formula	symmetry	functional	remark	alloy formation enthalpy from the Cm parent compounds Hg3Zn3Se4Te2 and Hg3Zn3S4Te2 [meV/atom]
Hg3Zn3SeS3Te2	Cm	HSE	doubtful: it includes the strain energy of another functional's geometry	0.046